Relaxed structures from a DFT study of an adlayer of N(CH3)2 on Al/Cu-terminated η2-CuAl(001) (axes b < c < a)

They can include metastable forms and reference structures, such as a clean host or a free molecule. Learned potentials proposed many of the starting structures, and made any amorphous part.

A slab (Al60C14Cu55H42N7), relaxed in rev-vdW-DF2 with the first 80 atoms held:
178
Lattice="11.861 0 0 -5.7262 10.3872 0 0 0 30" pbc="T T F"
Al 3.222 1.439 6
Cu 5.719 1.651 6.026
Al -0.295 3.516 6
Cu 2.202 3.728 6.026
Al 8.048 5.594 6
Cu -1.315 5.806 6.026
Al 4.531 7.671 6
Cu 7.028 7.883 6.026
Al 1.013 9.749 6
Cu 3.511 9.961 6.026
Al 8.217 1.863 6.053
Al 4.699 3.94 6.053
Al 1.182 6.018 6.053
Al -2.335 8.095 6.053
Al 6.008 10.173 6.053
Cu 1.074 1.818 7.314
Cu 9.417 3.895 7.314
Cu 5.9 5.973 7.314
Cu 2.382 8.05 7.314
Cu -1.135 10.128 7.314
Cu 10.333 1.429 7.399
Cu 6.815 3.507 7.399
Cu 3.298 5.584 7.399
Cu -0.219 7.662 7.399
Cu -3.737 9.739 7.399
Al 5.745 1.694 8.638
Al 2.228 3.772 8.638
Al -1.29 5.849 8.638
Al 7.054 7.926 8.638
Al 3.536 10.004 8.638
Al 2.954 0.985 8.86
Al -0.563 3.063 8.86
Al 7.78 5.14 8.86
Al 4.263 7.217 8.86
Al 0.745 9.295 8.86
Al 0.163 0.276 9.083
Al 8.507 2.353 9.083
Al 4.989 4.431 9.083
Al 1.472 6.508 9.083
Al -2.046 8.586 9.083
Cu 7.436 0.541 10.321
Cu 3.919 2.618 10.321
Cu 0.401 4.696 10.321
Cu -3.116 6.773 10.321
Cu 5.227 8.851 10.321
Cu 4.834 0.152 10.406
Cu 1.317 2.229 10.406
Cu -2.201 4.307 10.406
Cu 6.143 6.384 10.406
Cu 2.625 8.462 10.406
Al 9.552 0.107 11.668
Cu 0.189 0.319 11.694
Al 2.686 0.531 11.72
Al 6.035 2.185 11.668
Cu 8.532 2.397 11.694
Al -0.832 2.608 11.72
Al 2.517 4.262 11.668
Cu 5.015 4.474 11.694
Al 7.512 4.686 11.72
Al -1 6.34 11.668
Cu 1.497 6.551 11.694
Al 3.995 6.763 11.72
Al -4.518 8.417 11.668
Cu -2.02 8.629 11.694
Al 0.477 8.841 11.72
Cu 7.404 0.486 12.982
Cu 3.886 2.564 12.982
Cu 0.369 4.641 12.982
Cu -3.148 6.718 12.982
Cu 5.195 8.796 12.982
Cu 4.802 0.097 13.067
Cu 1.284 2.175 13.067
Cu -2.233 4.252 13.067
Cu 6.111 6.33 13.067
Cu 2.593 8.407 13.067
Al 0.214 0.362 14.305
Al 8.557 2.44 14.305
Al 5.04 4.517 14.305
Al 1.523 6.595 14.305
Al -1.995 8.672 14.305
Al 5.838 1.819 14.429
Al 2.286 3.824 14.5
Al -0.554 3.095 14.633
Al -1.268 5.939 14.584
Al 7.105 7.96 14.613
Al 3.533 10 14.59
Al 0.716 9.354 14.711
Al 2.985 0.995 14.792
Al 7.859 5.191 14.834
Al 4.274 7.258 14.815
Cu 10.217 1.334 15.906
Cu 4.182 3.023 16.035
Cu 0.637 5.045 16
Cu 7.7 0.973 16.084
Cu 6.78 3.341 16.063
Cu 3.121 5.436 16.107
Cu -0.291 7.559 16.12
Cu 5.453 9.251 16.223
Cu -3.777 9.519 16.183
Cu -2.818 7.216 16.404
Al 0.572 1.037 16.874
Al 5.448 5.344 16.865
Al 5.493 1.055 16.986
Cu -0.6 3.216 17.075
Cu 1.104 9.286 17.149
Cu 3.078 1.102 17.284
Al 1.992 3.346 17.336
Cu 3.943 7.607 17.311
Cu 7.907 5.266 17.362
Al -1.3 5.539 17.549
Al 3.493 10.173 17.626
Al -1.652 9.176 17.719
Al 8.864 2.786 17.774
Al 1.385 6.7 17.817
Al 6.732 7.6 17.758
N 2.673 2.454 18.927
H 4.47 3.497 18.876
H 6.336 2.884 18.999
N 2.815 7.111 19.033
N 9.174 1.177 19.108
H 0.329 3.709 19.115
N 8.083 4.035 19.082
H 3.321 5.097 19.062
N 0.033 5.817 19.102
H 5.858 9.941 19.093
H -0.685 1.829 19.216
H 1.005 1.29 19.456
H 6.052 4.563 19.472
H 7.186 0.694 19.6
C 3.88 2.917 19.589
C 6.752 3.717 19.58
N 6.338 7.958 19.554
H 1.963 8.949 19.583
N -1.739 9.356 19.585
H 5.496 0.405 19.704
C 3.454 5.981 19.69
C 0.405 4.571 19.794
H -1.959 4.789 19.804
H 4.531 6.143 19.82
H -0.384 7.77 19.794
C 10.334 1.637 19.887
C 1.877 1.752 19.922
H 4.486 2.076 19.946
H -3.314 8.029 19.94
C 2.688 8.22 19.972
C 6.087 9.311 19.967
C 8.113 0.977 20.104
C 8.858 4.712 20.121
H 3.649 8.728 20.132
H 1.424 4.62 20.198
C -0.184 6.773 20.196
H 8.499 5.731 20.322
H 2.471 0.941 20.37
H 10.091 2.577 20.405
C -0.78 10.104 20.355
H 3.646 3.545 20.472
H 6.505 6.072 20.503
C -2.614 8.662 20.493
H -4.928 9.768 20.509
H 6.759 3.434 20.65
H -0.273 4.383 20.646
H 10.626 0.911 20.661
H 7.948 1.896 20.682
H 1.537 2.42 20.74
H 3.018 5.787 20.691
C 6.407 7.133 20.744
H 5.226 9.356 20.663
H 8.386 0.192 20.829
H -1.038 6.455 20.815
H 0.693 6.8 20.861
H -0.035 9.457 20.876
H 2.328 7.881 20.963
H 8.834 4.153 21.081
H -3.192 9.376 21.115
H 4.452 0.311 21.152
H -2.063 8.04 21.225
H 5.491 7.258 21.36
H 7.254 7.406 21.409

A slab (Al60C14Cu55H42N7), relaxed in rev-vdW-DF2 with the first 80 atoms held:
178
Lattice="11.861 0 0 -5.7262 10.3872 0 0 0 30" pbc="T T F"
Al 3.222 1.439 6
Cu 5.719 1.651 6.026
Al -0.295 3.516 6
Cu 2.202 3.728 6.026
Al 8.048 5.594 6
Cu -1.315 5.806 6.026
Al 4.531 7.671 6
Cu 7.028 7.883 6.026
Al 1.013 9.749 6
Cu 3.511 9.961 6.026
Al 8.217 1.863 6.053
Al 4.699 3.94 6.053
Al 1.182 6.018 6.053
Al -2.335 8.095 6.053
Al 6.008 10.173 6.053
Cu 1.074 1.818 7.314
Cu 9.417 3.895 7.314
Cu 5.9 5.973 7.314
Cu 2.382 8.05 7.314
Cu -1.135 10.128 7.314
Cu 10.333 1.429 7.399
Cu 6.815 3.507 7.399
Cu 3.298 5.584 7.399
Cu -0.219 7.662 7.399
Cu -3.737 9.739 7.399
Al 5.745 1.694 8.638
Al 2.228 3.772 8.638
Al -1.29 5.849 8.638
Al 7.054 7.926 8.638
Al 3.536 10.004 8.638
Al 2.954 0.985 8.86
Al -0.563 3.063 8.86
Al 7.78 5.14 8.86
Al 4.263 7.217 8.86
Al 0.745 9.295 8.86
Al 0.163 0.276 9.083
Al 8.507 2.353 9.083
Al 4.989 4.431 9.083
Al 1.472 6.508 9.083
Al -2.046 8.586 9.083
Cu 7.436 0.541 10.321
Cu 3.919 2.618 10.321
Cu 0.401 4.696 10.321
Cu -3.116 6.773 10.321
Cu 5.227 8.851 10.321
Cu 4.834 0.152 10.406
Cu 1.317 2.229 10.406
Cu -2.201 4.307 10.406
Cu 6.143 6.384 10.406
Cu 2.625 8.462 10.406
Al 9.552 0.107 11.668
Cu 0.189 0.319 11.694
Al 2.686 0.531 11.72
Al 6.035 2.185 11.668
Cu 8.532 2.397 11.694
Al -0.832 2.608 11.72
Al 2.517 4.262 11.668
Cu 5.015 4.474 11.694
Al 7.512 4.686 11.72
Al -1 6.34 11.668
Cu 1.497 6.551 11.694
Al 3.995 6.763 11.72
Al -4.518 8.417 11.668
Cu -2.02 8.629 11.694
Al 0.477 8.841 11.72
Cu 7.404 0.486 12.982
Cu 3.886 2.564 12.982
Cu 0.369 4.641 12.982
Cu -3.148 6.718 12.982
Cu 5.195 8.796 12.982
Cu 4.802 0.097 13.067
Cu 1.284 2.175 13.067
Cu -2.233 4.252 13.067
Cu 6.111 6.33 13.067
Cu 2.593 8.407 13.067
Al 0.214 0.362 14.305
Al 8.557 2.44 14.305
Al 5.04 4.517 14.305
Al 1.523 6.595 14.305
Al -1.995 8.672 14.305
Al 5.821 1.85 14.403
Al 2.254 3.815 14.581
Al -1.253 5.871 14.606
Al 7.076 7.961 14.574
Al 3.572 10.03 14.563
Al -0.523 3.114 14.704
Al 0.736 9.348 14.662
Al 3.033 1.014 14.791
Al 7.849 5.188 14.82
Al 4.27 7.281 14.813
Cu 7.691 0.966 16.014
Cu 10.223 1.346 15.958
Cu 6.775 3.355 16.036
Cu -0.285 7.543 15.998
Cu -3.834 9.576 16.033
Cu 3.155 5.481 16.086
Cu 0.706 5.065 16.189
Cu 4.134 3.134 16.251
Cu -2.854 7.183 16.301
Cu 5.447 9.302 16.277
Al 0.596 1.107 16.932
Al 5.498 5.357 16.868
Al 5.525 1.227 16.966
Cu 0.928 9.374 17.106
Cu -0.624 3.262 17.191
Cu 3.083 1.124 17.272
Cu 3.996 7.583 17.325
Al -1.658 9.237 17.283
Cu 8.035 5.181 17.386
Al -1.291 5.607 17.599
Al 6.81 7.625 17.636
Al 3.334 10.018 17.552
Al 2.003 3.346 17.73
Al 8.845 2.608 17.79
Al 1.31 6.948 17.851
H 6.093 3.216 18.892
N -2.071 10.156 18.925
N 2.827 7.103 19.048
N 9.067 0.94 19.075
N 8.088 3.852 19.11
H 3.634 5.162 19.062
N -0.243 6.4 19.14
H -4.144 9.9 19.138
H 11.178 0.866 19.321
H -1.661 7.986 19.315
H 6.996 1.036 19.427
H -0.019 9.957 19.409
N 6.673 7.701 19.482
N 2.213 2.994 19.578
C 6.711 3.776 19.611
H 1.788 8.847 19.584
H 5.133 9.071 19.564
H 1.075 4.834 19.677
H 6.252 4.772 19.724
C 3.568 6.037 19.72
H 8.172 6.315 19.737
C 4.803 0.066 19.789
H 4.298 3.161 19.759
H -1.807 4.042 19.816
C -3.254 10.043 19.758
C 10.268 1.012 19.919
H 5.01 1.143 19.859
H 0.147 2.857 19.86
C -1.002 7.372 19.937
C 7.923 0.95 19.997
H 4.596 6.355 19.959
C 2.497 8.136 20.035
C 0.367 5.522 20.143
C 9.028 4.096 20.21
C 5.845 8.585 20.239
H 2.348 0.562 20.358
H 10.338 1.98 20.426
C 1.075 2.717 20.427
C 3.409 3.031 20.385
C 7.492 6.913 20.352
H 3.375 8.696 20.382
H -0.329 8.023 20.514
H -3.168 9.193 20.46
H 7.884 0.051 20.63
H 6.648 3.274 20.594
H 10.233 0.243 20.707
H 7.992 1.801 20.683
H -0.393 4.958 20.703
H 8.902 5.068 20.706
H 3.072 5.739 20.659
H -1.638 6.837 20.663
H 1.073 1.687 20.832
H 6.421 9.372 20.775
H -1.101 10.082 20.815
H 0.914 6.122 20.889
H 2.018 7.699 20.932
H 3.53 2.101 20.971
H 8.93 3.341 21.012
H 6.891 6.239 21.001
H -3.76 7.53 21.049
H 5.277 8.041 21.023
H 3.386 3.85 21.136
H 1.049 3.391 21.309

A slab (Al60C14Cu55H42N7), relaxed in rev-vdW-DF2 with the first 80 atoms held:
178
Lattice="11.861 0 0 -5.7262 10.3872 0 0 0 30" pbc="T T F"
Al 3.222 1.439 6
Cu 5.719 1.651 6.026
Al -0.295 3.516 6
Cu 2.202 3.728 6.026
Al 8.048 5.594 6
Cu -1.315 5.806 6.026
Al 4.531 7.671 6
Cu 7.028 7.883 6.026
Al 1.013 9.749 6
Cu 3.511 9.961 6.026
Al 8.217 1.863 6.053
Al 4.699 3.94 6.053
Al 1.182 6.018 6.053
Al -2.335 8.095 6.053
Al 6.008 10.173 6.053
Cu 1.074 1.818 7.314
Cu 9.417 3.895 7.314
Cu 5.9 5.973 7.314
Cu 2.382 8.05 7.314
Cu -1.135 10.128 7.314
Cu 10.333 1.429 7.399
Cu 6.815 3.507 7.399
Cu 3.298 5.584 7.399
Cu -0.219 7.662 7.399
Cu -3.737 9.739 7.399
Al 5.745 1.694 8.638
Al 2.228 3.772 8.638
Al -1.29 5.849 8.638
Al 7.054 7.926 8.638
Al 3.536 10.004 8.638
Al 2.954 0.985 8.86
Al -0.563 3.063 8.86
Al 7.78 5.14 8.86
Al 4.263 7.217 8.86
Al 0.745 9.295 8.86
Al 0.163 0.276 9.083
Al 8.507 2.353 9.083
Al 4.989 4.431 9.083
Al 1.472 6.508 9.083
Al -2.046 8.586 9.083
Cu 7.436 0.541 10.321
Cu 3.919 2.618 10.321
Cu 0.401 4.696 10.321
Cu -3.116 6.773 10.321
Cu 5.227 8.851 10.321
Cu 4.834 0.152 10.406
Cu 1.317 2.229 10.406
Cu -2.201 4.307 10.406
Cu 6.143 6.384 10.406
Cu 2.625 8.462 10.406
Al 9.552 0.107 11.668
Cu 0.189 0.319 11.694
Al 2.686 0.531 11.72
Al 6.035 2.185 11.668
Cu 8.532 2.397 11.694
Al -0.832 2.608 11.72
Al 2.517 4.262 11.668
Cu 5.015 4.474 11.694
Al 7.512 4.686 11.72
Al -1 6.34 11.668
Cu 1.497 6.551 11.694
Al 3.995 6.763 11.72
Al -4.518 8.417 11.668
Cu -2.02 8.629 11.694
Al 0.477 8.841 11.72
Cu 7.404 0.486 12.982
Cu 3.886 2.564 12.982
Cu 0.369 4.641 12.982
Cu -3.148 6.718 12.982
Cu 5.195 8.796 12.982
Cu 4.802 0.097 13.067
Cu 1.284 2.175 13.067
Cu -2.233 4.252 13.067
Cu 6.111 6.33 13.067
Cu 2.593 8.407 13.067
Al 0.214 0.362 14.305
Al 8.557 2.44 14.305
Al 5.04 4.517 14.305
Al 1.523 6.595 14.305
Al -1.995 8.672 14.305
Al 5.752 1.732 14.635
Al 2.254 3.8 14.623
Al -1.278 5.899 14.605
Al 7.096 7.946 14.613
Al 3.508 10.023 14.631
Al 2.975 1.016 14.676
Al -0.545 3.084 14.677
Al 7.796 5.148 14.659
Al 4.281 7.224 14.674
Al 0.731 9.312 14.656
Cu -3.742 9.601 16.033
Cu 10.241 1.288 16.064
Cu 6.67 3.444 16.073
Cu 3.251 5.435 16.104
Cu -0.317 7.566 16.076
Cu 5.512 9.31 16.106
Cu 4.184 3.086 16.234
Cu 0.657 5.188 16.192
Cu -2.813 7.263 16.226
Cu 7.703 1.081 16.256
Al 0.671 1.091 16.97
Al 8.928 3.199 16.981
Al 1.98 7.35 16.976
Cu 3.119 1.136 17.129
Cu -0.481 3.271 17.108
Cu 7.802 5.415 17.071
Cu 4.412 7.422 17.102
Cu 0.885 9.533 17.069
Al 5.335 5.115 17.534
Al 2.042 3.503 17.632
Al 6.907 7.735 17.634
Al -1.633 9.203 17.555
Al 5.565 1.436 17.725
Al -1.545 5.568 17.656
Al 3.443 9.762 17.67
H 0.038 0.041 18.886
H 1.823 0.03 18.978
H 0.185 7.37 19.118
H 1.845 5.968 19.261
N 7.041 8.533 19.299
N -1.26 8.895 19.337
H -1.101 3.348 19.411
N 1.762 3.876 19.42
N 5.512 5.066 19.358
C -4.814 9.958 19.412
H 10.377 1.4 19.523
N 5.695 1.653 19.545
H 7.63 5.095 19.453
N -1.809 5.336 19.479
N 3.701 9.914 19.496
H 6.906 3.492 19.645
H 7.501 0.613 19.744
C -0.023 8.252 19.738
H 0.841 8.935 19.656
H 3.994 2.864 19.753
C 6.764 4.557 19.888
C 1.449 5.192 19.939
H 3.883 6.266 19.866
H 2.835 8.031 19.893
H 1.931 1.875 20.038
H 0.367 5.37 20.033
H -2.574 7.203 20.033
H 3.287 0.07 20.126
C -1.654 4.028 20.079
C 9.952 0.665 20.218
H 9.228 3.562 20.317
C 4.538 5.515 20.325
C 6.763 1.137 20.363
C 4.731 2.338 20.369
C 1.6 2.845 20.428
C 3.238 8.904 20.426
C -2.257 6.264 20.492
H 6.812 6.808 20.462
C -1.844 9.601 20.457
H -4.878 10.287 20.461
C 6.803 7.89 20.578
H 3.897 4.706 20.71
H 9.179 1.174 20.823
H 0.554 2.735 20.77
H -0.067 7.913 20.789
H 10.744 0.361 20.929
H 7.27 1.954 20.92
H 1.912 5.357 20.93
H 5.231 3.076 21.022
H -1.09 4.089 21.031
H 6.811 4.674 20.984
H 5.83 8.182 21.01
H 6.397 0.436 21.139
H 4.202 1.651 21.054
H -3.092 5.837 21.074
H 4.054 8.549 21.082
H -2.496 8.948 21.072
H 2.445 9.294 21.097
H -1.067 9.988 21.132
H 5.021 5.989 21.197
H -1.453 6.474 21.229
H 2.21 3.066 21.328
H -4.285 8.157 21.323

A slab (Al60C16Cu55H48N8), relaxed in rev-vdW-DF2 with the first 80 atoms held:
187
Lattice="11.861 0 0 -5.7262 10.3872 0 0 0 30" pbc="T T F"
Al 3.222 1.439 6
Cu 5.719 1.651 6.026
Al -0.295 3.516 6
Cu 2.202 3.728 6.026
Al 8.048 5.594 6
Cu -1.315 5.806 6.026
Al 4.531 7.671 6
Cu 7.028 7.883 6.026
Al 1.013 9.749 6
Cu 3.511 9.961 6.026
Al 8.217 1.863 6.053
Al 4.699 3.94 6.053
Al 1.182 6.018 6.053
Al -2.335 8.095 6.053
Al 6.008 10.173 6.053
Cu 1.074 1.818 7.314
Cu 9.417 3.895 7.314
Cu 5.9 5.973 7.314
Cu 2.382 8.05 7.314
Cu -1.135 10.128 7.314
Cu 10.333 1.429 7.399
Cu 6.815 3.507 7.399
Cu 3.298 5.584 7.399
Cu -0.219 7.662 7.399
Cu -3.737 9.739 7.399
Al 5.745 1.694 8.638
Al 2.228 3.772 8.638
Al -1.29 5.849 8.638
Al 7.054 7.926 8.638
Al 3.536 10.004 8.638
Al 2.954 0.985 8.86
Al -0.563 3.063 8.86
Al 7.78 5.14 8.86
Al 4.263 7.217 8.86
Al 0.745 9.295 8.86
Al 0.163 0.276 9.083
Al 8.507 2.353 9.083
Al 4.989 4.431 9.083
Al 1.472 6.508 9.083
Al -2.046 8.586 9.083
Cu 7.436 0.541 10.321
Cu 3.919 2.618 10.321
Cu 0.401 4.696 10.321
Cu -3.116 6.773 10.321
Cu 5.227 8.851 10.321
Cu 4.834 0.152 10.406
Cu 1.317 2.229 10.406
Cu -2.201 4.307 10.406
Cu 6.143 6.384 10.406
Cu 2.625 8.462 10.406
Al 9.552 0.107 11.668
Cu 0.189 0.319 11.694
Al 2.686 0.531 11.72
Al 6.035 2.185 11.668
Cu 8.532 2.397 11.694
Al -0.832 2.608 11.72
Al 2.517 4.262 11.668
Cu 5.015 4.474 11.694
Al 7.512 4.686 11.72
Al -1 6.34 11.668
Cu 1.497 6.551 11.694
Al 3.995 6.763 11.72
Al -4.518 8.417 11.668
Cu -2.02 8.629 11.694
Al 0.477 8.841 11.72
Cu 7.404 0.486 12.982
Cu 3.886 2.564 12.982
Cu 0.369 4.641 12.982
Cu -3.148 6.718 12.982
Cu 5.195 8.796 12.982
Cu 4.802 0.097 13.067
Cu 1.284 2.175 13.067
Cu -2.233 4.252 13.067
Cu 6.111 6.33 13.067
Cu 2.593 8.407 13.067
Al 0.214 0.362 14.305
Al 8.557 2.44 14.305
Al 5.04 4.517 14.305
Al 1.523 6.595 14.305
Al -1.995 8.672 14.305
Al 7.195 8.057 14.394
Al 2.27 3.848 14.508
Al 3.569 10.084 14.49
Al -1.31 5.883 14.594
Al 2.957 1.02 14.748
Al 5.702 1.658 14.704
Al -0.534 3.065 14.718
Al 7.739 5.163 14.689
Al 4.254 7.205 14.714
Al 0.768 9.304 14.672
Cu 5.432 9.121 15.822
Cu 7.696 0.94 16.042
Cu -0.367 7.579 16.046
Cu 10.332 1.204 16.065
Cu 0.548 5.106 16.099
Cu 3.211 5.431 16.081
Cu -3.787 9.539 16.063
Cu 4.153 3.017 16.152
Cu 6.679 3.317 16.183
Cu -2.814 7.15 16.223
Al 6.679 7.162 16.818
Cu 7.955 5.15 17.105
Cu 0.732 9.53 17.133
Cu 2.751 1.133 17.197
Cu -0.392 3.103 17.208
Cu 4.294 7.293 17.237
Al 3.233 9.529 17.209
Al 8.996 2.903 17.33
Al 2.048 3.544 17.278
Al 1.722 7.139 17.286
Al -1.483 5.422 17.745
Al -1.707 9.131 17.651
Al 5.276 4.92 17.756
H 6.096 9.326 18.119
Al 6.732 1.425 18.272
Al 0.809 1.582 18.773
H -4.085 8.282 18.836
N 4.137 8.918 18.773
H 3.707 0.928 19.013
C 5.484 9.351 19.028
N 8.299 2.317 19.078
H 4.048 2.663 19.055
N 1.46 6.753 19.056
H 9.478 0.616 19.284
H 1.941 4.693 19.265
H 11.219 0.022 19.392
H 8.182 4.424 19.361
H 6.768 6.633 19.416
N -2.198 8.92 19.442
H 3.281 5.82 19.463
H 0.548 8.562 19.496
C 4.246 1.726 19.602
N 5.278 5.159 19.631
N -1.507 5.353 19.597
C -3.609 8.857 19.643
H -4.065 9.872 19.642
N 5.64 1.453 19.746
C 2.208 5.719 19.67
H 0.071 3.992 19.76
H 5.945 8.741 19.811
C 9.243 1.513 19.857
C 7.879 3.497 19.865
H -3.135 6.62 19.927
C 0.616 7.54 19.909
H 10.177 2.067 20.047
H 6.793 3.529 19.975
H -0.409 7.157 19.952
H 2.39 8.998 19.98
C 3.448 8.74 20.063
C 6.168 6.149 20.194
C -0.613 4.566 20.394
H 3.538 7.71 20.434
H 3.811 3.89 20.489
C -2.392 6.058 20.487
N 0.864 1.585 20.636
H 3.738 1.777 20.57
H -3.871 8.396 20.617
H -0.556 9.595 20.586
H 1.997 3.371 20.669
H 5.603 6.93 20.746
C -1.604 9.332 20.697
H 8.816 1.21 20.826
C 4.646 4.524 20.772
H 2.042 5.669 20.758
H 3.887 9.407 20.824
H 8.36 3.475 20.852
H 6.864 5.698 20.928
H 1.019 7.618 20.937
H -1.168 3.845 21.033
C 6.13 1.282 21.108
H -0.02 5.196 21.089
H -1.84 6.751 21.149
H -2.134 10.208 21.117
H 6.823 0.425 21.195
H -2.911 5.361 21.173
H 5.921 10.225 21.243
C 1.562 2.639 21.353
H 5.364 3.909 21.354
H 6.662 2.168 21.5
H 4.262 5.291 21.476
H -1.691 8.537 21.464
C 0.33 0.691 21.651
H 5.296 1.086 21.798
H 2.38 2.226 21.982
H 0.882 3.178 22.042
H 1.145 0.288 22.288
H -0.362 1.237 22.327

A slab (Al60C16Cu55H48N8), relaxed in rev-vdW-DF2 with the first 80 atoms held:
187
Lattice="11.861 0 0 -5.7262 10.3872 0 0 0 30" pbc="T T F"
Al 3.222 1.439 6
Cu 5.719 1.651 6.026
Al -0.295 3.516 6
Cu 2.202 3.728 6.026
Al 8.048 5.594 6
Cu -1.315 5.806 6.026
Al 4.531 7.671 6
Cu 7.028 7.883 6.026
Al 1.013 9.749 6
Cu 3.511 9.961 6.026
Al 8.217 1.863 6.053
Al 4.699 3.94 6.053
Al 1.182 6.018 6.053
Al -2.335 8.095 6.053
Al 6.008 10.173 6.053
Cu 1.074 1.818 7.314
Cu 9.417 3.895 7.314
Cu 5.9 5.973 7.314
Cu 2.382 8.05 7.314
Cu -1.135 10.128 7.314
Cu 10.333 1.429 7.399
Cu 6.815 3.507 7.399
Cu 3.298 5.584 7.399
Cu -0.219 7.662 7.399
Cu -3.737 9.739 7.399
Al 5.745 1.694 8.638
Al 2.228 3.772 8.638
Al -1.29 5.849 8.638
Al 7.054 7.926 8.638
Al 3.536 10.004 8.638
Al 2.954 0.985 8.86
Al -0.563 3.063 8.86
Al 7.78 5.14 8.86
Al 4.263 7.217 8.86
Al 0.745 9.295 8.86
Al 0.163 0.276 9.083
Al 8.507 2.353 9.083
Al 4.989 4.431 9.083
Al 1.472 6.508 9.083
Al -2.046 8.586 9.083
Cu 7.436 0.541 10.321
Cu 3.919 2.618 10.321
Cu 0.401 4.696 10.321
Cu -3.116 6.773 10.321
Cu 5.227 8.851 10.321
Cu 4.834 0.152 10.406
Cu 1.317 2.229 10.406
Cu -2.201 4.307 10.406
Cu 6.143 6.384 10.406
Cu 2.625 8.462 10.406
Al 9.552 0.107 11.668
Cu 0.189 0.319 11.694
Al 2.686 0.531 11.72
Al 6.035 2.185 11.668
Cu 8.532 2.397 11.694
Al -0.832 2.608 11.72
Al 2.517 4.262 11.668
Cu 5.015 4.474 11.694
Al 7.512 4.686 11.72
Al -1 6.34 11.668
Cu 1.497 6.551 11.694
Al 3.995 6.763 11.72
Al -4.518 8.417 11.668
Cu -2.02 8.629 11.694
Al 0.477 8.841 11.72
Cu 7.404 0.486 12.982
Cu 3.886 2.564 12.982
Cu 0.369 4.641 12.982
Cu -3.148 6.718 12.982
Cu 5.195 8.796 12.982
Cu 4.802 0.097 13.067
Cu 1.284 2.175 13.067
Cu -2.233 4.252 13.067
Cu 6.111 6.33 13.067
Cu 2.593 8.407 13.067
Al 0.214 0.362 14.305
Al 8.557 2.44 14.305
Al 5.04 4.517 14.305
Al 1.523 6.595 14.305
Al -1.995 8.672 14.305
Al 7.115 8.046 14.447
Al 2.31 3.9 14.456
Al 5.726 1.723 14.616
Al 7.769 5.165 14.647
Al -1.245 5.852 14.589
Al 2.927 1.032 14.666
Al -0.535 3.05 14.668
Al 4.292 7.212 14.697
Al 0.734 9.329 14.69
Al 3.5 9.928 14.751
Cu 6.736 3.387 16.03
Cu -2.841 7.13 16.025
Cu -3.856 9.608 16.03
Cu 7.618 0.965 16.137
Cu 10.299 1.232 16.1
Cu 3.223 5.398 16.122
Cu -0.234 7.501 16.063
Cu 0.626 5.125 16.171
Cu 5.494 9.312 16.187
Cu 4.312 3.03 16.317
Al 1.989 3.24 17.032
Cu 3.111 1.047 17.074
Cu -0.438 3.165 17.081
Cu 7.87 5.254 17.073
Cu 4.218 7.399 17.096
Al 6.749 7.402 17.059
Cu 1.105 9.314 17.146
Al 8.933 3.007 17.204
Al -1.691 9.108 17.276
Al 1.724 6.943 17.64
Al 0.601 0.867 17.713
Al 5.359 5.051 17.664
Al -1.536 5.474 17.662
Al 5.515 0.999 17.779
Al 8.801 0.307 18.294
H -4.104 7.585 18.934
N -2.188 8.525 18.941
N 8.798 2.159 18.983
H -4.087 9.357 19.001
H 3.927 7.771 19.106
H 5.47 8.668 19.116
H 6.731 2.544 19.201
H 1.36 3.099 19.32
H -1.196 3.152 19.268
H 2.613 4.743 19.288
H 7.743 3.956 19.388
C -3.533 8.478 19.355
H 3.219 0.988 19.514
H 4.225 3.119 19.472
N 5.331 4.897 19.51
N -1.617 5.394 19.516
N 1.787 6.666 19.459
N 5.318 0.785 19.631
N 0.883 1.051 19.579
C 7.688 2.884 19.604
H 8.208 5.852 19.637
C 4.506 8.565 19.648
H -0.681 7.279 19.708
H 10.621 1.478 19.829
C 10.036 2.394 19.753
H -0.382 9.011 19.802
N 3.797 9.814 19.757
H 0.318 4.732 19.87
C -1.152 8.245 19.9
C 2.457 5.535 20.033
H 1.533 8.667 20.044
C 1.22 2.353 20.115
H 6.356 6.664 20.06
C 4.75 3.765 20.185
H 7.285 0.441 20.265
C 4.019 0.835 20.253
C -2.791 5.681 20.29
C -0.549 5.081 20.423
H 3.442 5.845 20.403
H -3.638 8.394 20.447
C 5.894 5.776 20.507
C 1.695 7.679 20.481
H 6.397 9.636 20.541
H 4.718 8.142 20.639
C 6.284 0.578 20.677
H 2.141 2.331 20.721
H 7.687 2.745 20.696
H 5.514 3.164 20.706
C 0.684 0.227 20.76
H 0.422 2.727 20.779
H 9.788 2.764 20.758
H -1.927 10.285 20.791
H 1.911 5.107 20.898
H -2.661 6.562 20.947
H -1.529 8.255 20.937
H 3.973 1.636 21.015
H 4.035 4.07 20.974
H 8.832 4.838 20.969
H -0.25 5.947 21.043
H -0.857 4.3 21.145
H 6.654 5.256 21.124
H 2.631 7.706 21.065
H 5.118 6.122 21.225
H 0.892 7.471 21.217
C 3.577 10.191 21.153
H 1.638 0.079 21.307
H 9.047 0.863 21.256
H 0.316 10.07 21.281
H 6.312 1.423 21.398
H 0.007 0.741 21.471
H 2.763 9.617 21.631
H 4.481 10.019 21.757
